hybrid DFT (HSE06) gives orthorhombic AsFeSb (Pmn21) a formation energy of 0.2 eV/atom. GFN1-xTB (tight binding) predicts that SnSi11 (P-4m2) (remark: without LO-TO splitting) has a highest zone-center phonon frequency of 458 cm-1. hybrid DFT (HSE06) gives cubic InMn2Rh (F-43m) (remark: not the ground state; without LO-TO splitting) a highest zone-center phonon frequency of 228 cm-1. rVV10 predicts that K2AgTlI4 (P2/m) has a computed smallest direct gap of 2.398 eV.